DFT results

crystal; space group; theory; result
RbTl2F3(010); #15; r2SCAN+rVV10; ionization energy 5.6 eV
melilite-type Ca2ZnGe2O7; -; r2SCAN meta-GGA; computed band gap 3.7 eV